{"compound": "O vacancy plus added NH near the interface between amorphous Al2O3 and the amorphous InGaZnO4 beneath it", "system": "6.4 Å into the amorphous InGaZnO4 from interface 1", "method": "HSE06", "remark": "one site in one model", "net spin magnetic moment in charge state 0 [μB]": 0.00}
{"compound": "hydrogen–oxygen-vacancy complex in the vicinity of the Si(001)–Si4O5N2 interface", "system": "0.3 Å into the amorphous Si4O5N2 from interface 1", "method": "HSE06", "remark": "one site in one model; its depth differs with its charge", "net spin magnetic moment in charge state -1 [μB]": 0.00, "minimum bond length at the H atom (H–Si bond), charge state -1 [Å]": 1.468, "IAO charge of the H atom, charge state -1 [e]": -0.17}
{"compound": "oxygen vacancy near the a-HfO2/a-InGa3Zn2O8 interface", "system": "2.0 Å into the amorphous HfO2 from interface 2, at a site bonded to 3 Hf", "method": "HSE06", "remark": "one site in one model", "net spin magnetic moment in charge state +2 [μB]": 0.00, "shortest Hf-Hf distance across the vacancy in charge state +2 [Å]": 3.74}
{"compound": "H-decorated O vacancy near the interface of amorphous HfO2 on amorphous InGaZnO4", "system": "0.0 Å into the amorphous HfO2 from interface 1", "method": "HSE06", "remark": "one site in one model; the passivant doesn't stay bonded at the defect; its depth differs with its charge", "net spin magnetic moment in charge state +3 [μB]": 0.00, "minimum bond length at the H atom (H–O bond), charge state +3 [Å]": 0.994, "IAO charge of the H atom, charge state +3 [e]": 0.36}
{"compound": "Cu adatom on free-standing monolayer 2H-WS2", "method": "HSE06", "remark": "such sites, shapes and spins missed their lab check", "μ_spin, net, at charge +1 [μB]": 0.0, "minimum Cu–S distance for defect charge +1 [Å]": 2.27, "perpendicular height of the Cu atom above the sheet's outermost atomic plane for q = +1 [Å]": 1.27, "Cu Bader charge, charge state +1 [e]": 0.60, "μ_spin, net, at charge 0 [μB]": 1, "minimum Cu–S distance for defect charge 0 [Å]": 2.34}
{"compound": "O vacancy in the near-interface region of crystalline monoclinic HfO2(001) on amorphous SiO2", "system": "3.4 Å into the amorphous SiO2 from interface 1, at a site bonded to 2 Si", "method": "HSE06", "remark": "one site in one model", "net spin magnetic moment in charge state -1 [μB]": 1, "shortest Si-Si distance across the vacancy in charge state -1 [Å]": 3.11, "largest Hirshfeld atomic magnetic moment, on Si, in charge state -1 [μB]": 0.35}
{"compound": "N-decorated O vacancy near the interface of amorphous Al2O3 on amorphous SiO2", "system": "1.2 Å into the amorphous Al2O3 from interface 1", "method": "HSE06", "remark": "one site in one model", "net spin magnetic moment in charge state -1 [μB]": 0.00, "minimum bond length at the N atom (N–Al bond), charge state -1 [Å]": 1.815, "IAO charge of the N atom, charge state -1 [e]": -1.17}
{"compound": "N-decorated O vacancy near the interface of amorphous Al2O3 on amorphous InGaZn4O7", "system": "0.2 Å into the amorphous InGaZn4O7 from interface 2", "method": "HSE06", "remark": "one site in one model", "net spin magnetic moment in charge state +2 [μB]": 1, "minimum bond length at the N atom (N–O bond), charge state +2 [Å]": 1.36, "IAO charge of the N atom, charge state +2 [e]": -0.45, "largest Hirshfeld atomic magnetic moment, on N, in charge state +2 [μB]": 0.70}
{"compound": "an O vacancy near the interface of SiO2 on Si(111)", "system": "1.0 Å into the amorphous SiO2 from interface 2, at a site bonded to 2 Si", "method": "HSE06", "remark": "one site in one model", "net spin magnetic moment in charge state 0 [μB]": 0.00, "shortest Si-Si distance across the vacancy in charge state 0 [Å]": 2.48}
{"compound": "Mn-for-Zr substitution in a freestanding 1T-phase ZrS2 monolayer", "method": "HSE06", "remark": "such sites, shapes and spins missed their lab check", "μ_spin, net, at charge -2 [μB]": 5, "minimum Mn–S distance for defect charge -2 [Å]": 2.63, "Mn Bader charge, charge state -2 [e]": 1.29}
{"compound": "single oxygen atom adsorbed on a suspended GaS monolayer", "method": "HSE06", "remark": "the same atoms are lower as another defect; such sites, shapes and spins missed their lab check", "μ_spin, net, at charge -2 [μB]": 0.0, "minimum O–S distance for defect charge -2 [Å]": 1.60, "perpendicular height of the O atom above the sheet's outermost atomic plane for q = -2 [Å]": 0.71, "O Bader charge, charge state -2 [e]": -1.26}
{"compound": "dangling bond on nitrogen bridging two silicon atoms, with hydrogen introduced, near the interface of a Si3N4 film on (001)-oriented Si", "system": "4.4 Å into the amorphous Si3N4 from interface 1", "method": "HSE06", "remark": "one site in one model", "net spin magnetic moment in charge state 0 [μB]": 0.00}
{"compound": "an O vacancy with added S near the interface of amorphous SiO2 on amorphous InGaZnO4 (model 2)", "system": "1.3 Å into the amorphous InGaZnO4 from interface 2", "method": "HSE06", "remark": "one site in one model", "net spin magnetic moment in charge state 0 [μB]": 0.00, "minimum bond length at the S atom (S–Zn bond), charge state 0 [Å]": 2.264, "IAO charge of the S atom, charge state 0 [e]": -0.50}
{"compound": "added Ag atom in a-Si:H (H content 10 at.%)", "system": "charge 0, mean over cells", "method": "r2SCAN", "remark": "a learned potential made the glass; charge or spin leaves the guest in some cells; a saddle is unconfirmed", "saddle-point net spin moment for migration [μB]": 1, "closest-atom distance from Ag in the transition-state configuration for migration [Å]": 2.47, "deformation energy of the glass at the diffusion transition state [eV]": 0.56}
{"compound": "H-decorated O vacancy near the interface of amorphous Al2O3 on amorphous InGa3Zn2O8", "system": "0.8 Å into the amorphous InGa3Zn2O8 from interface 2", "method": "HSE06", "remark": "one site in one model; the passivant doesn't stay bonded at the defect", "net spin magnetic moment in charge state +1 [μB]": 0.00, "minimum bond length at the H atom (H–O bond), charge state +1 [Å]": 0.999, "IAO charge of the H atom, charge state +1 [e]": 0.36}
{"compound": "V_Si near the fully strained Si0.75Ge0.25/Si(001) heterointerface", "system": "4.8 Å into the Si from interface 1, at a site bonded to 4 Si", "method": "HSE06", "remark": "one site in one model", "net spin magnetic moment in charge state -1 [μB]": 1, "shortest Si-Si distance across the vacancy in charge state -1 [Å]": 2.75, "largest Hirshfeld atomic magnetic moment, on Si, in charge state -1 [μB]": 0.25}
{"compound": "tin substituting for indium together with added hydrogen near the amorphous HfO2/amorphous In2O3 interface", "system": "0.3 Å into the amorphous In2O3 from interface 1", "method": "HSE06", "remark": "one site in one model", "net spin magnetic moment in charge state 0 [μB]": 0.00}
{"compound": "interstitial H near the interface of HfO2/SiO2 on Si(110)", "system": "2.7 Å into the amorphous SiO2 from interface 3, the second interface of SiO2 with HfO2, bonded to 1 O at charge +1, bonded to 2 Hf at charge -1", "method": "HSE06", "remark": "one site in one model; its depth differs with its charge", "net spin magnetic moment in charge state -1 [μB]": 0.00, "minimum bond length at the H atom (H–Hf bond), charge state -1 [Å]": 2.041, "IAO charge of the H atom, charge state -1 [e]": -0.35}
{"compound": "one excess Na atom in amorphous Si-rich silicon nitride (SiN) hydrogenated to 13 at.% H", "system": "charge 0, mean over cells' lowest sites", "method": "r2SCAN", "remark": "the glass is a bond-switching model; charge or spin leaves the guest in some cells", "total magnetization [μB]": 1}
{"compound": "an O vacancy with added F near the interface of SiO2 on Si0.75Ge0.25(001) strained to Si", "system": "1.8 Å into the amorphous SiO2 from interface 1", "method": "HSE06", "remark": "one site in one model", "net spin magnetic moment in charge state -1 [μB]": 0.00, "minimum bond length at the F atom (F–Si bond), charge state -1 [Å]": 1.588, "IAO charge of the F atom, charge state -1 [e]": -0.55}
{"compound": "interstitial H near the interface of Si0.5Ge0.5 strained to Si(001)", "system": "6.8 Å into the Si from interface 1, bonded to 2 Si at charge +1, bonded to 1 Si at charge -1", "method": "HSE06", "remark": "one site in one model", "net spin magnetic moment in charge state +1 [μB]": 0.00, "minimum bond length at the H atom (H–Si bond), charge state +1 [Å]": 1.585, "IAO charge of the H atom, charge state +1 [e]": -0.14}
{"compound": "Pt adatom on free-standing monolayer 2H-MoTe2", "method": "HSE06", "remark": "the same atoms are lower as another defect; such sites, shapes and spins missed their lab check", "μ_spin, net, at charge 0 [μB]": 0.0, "minimum Pt–Te distance for defect charge 0 [Å]": 2.53, "perpendicular height of the Pt atom above the sheet's outermost atomic plane for q = 0 [Å]": 1.18, "Pt Bader charge, charge state 0 [e]": -0.51, "μ_spin, net, at charge -1 [μB]": 1, "minimum Pt–Te distance for defect charge -1 [Å]": 2.53}
{"compound": "Ar/graphene (one Ar atom, pristine free-standing sheet)", "system": "at the transition state for passing through", "method": "r²SCAN+rVV10", "remark": "bonds of the sheet break open", "total spin moment M_s [μB]": 0.00}
{"compound": "O vacancy plus added NH near the interface between amorphous HfO2 and the amorphous In3GaZn2O8 beneath it", "system": "0.5 Å into the amorphous In3GaZn2O8 from interface 1", "method": "HSE06", "remark": "one site in one model; the passivant doesn't stay bonded at the defect", "net spin magnetic moment in charge state +1 [μB]": 1, "largest Hirshfeld atomic magnetic moment, on N, in charge state +1 [μB]": 0.77}